Calculations on intermetallic TiPtAl2 (P4/mmm) (lattice parameters set to TiNiAl2 values) with r2SCAN meta-GGA yield a product of resistivity and electron mean free path in the ab plane of 18.39 10⁻¹⁶ Ω m² and a ρ_0λ along c of 17.72 10⁻¹⁶ Ω m².